DFT results

The (110) surface of Nb5S2 [I4/mmm] (7.1 Å film) was studied in DFT (r2SCAN), where its mean distance to the nearest neighbour equals 2.551 Å, its distance between the film's outermost nuclei equals 5.259 Å and its shortest distance between two atoms equals 2.466 Å.
A neutral Mo-on-Ta antisite (Mo_{Ta}) (site 2 of 4) in MoTa7 [P2/m] (32-atom supercell, Ta-rich conditions) was studied in DFT (r2SCAN), where its formation energy equals -0.05 eV.
Within hybrid DFT (HSE06), InGa7Sb8 [Fmm2] is found to have a calculated widest gap near the Fermi level of 0.618 eV and a calculated gap between filled and empty levels of 0.618 eV.
A neutral Ca vacancy in Ca2Ni4InSb3 [P-4m2] (30-atom cell) was studied in DFT (r2SCAN), where its density of states within about 0.4 eV of the Fermi level equals 0.558 states/eV per atom.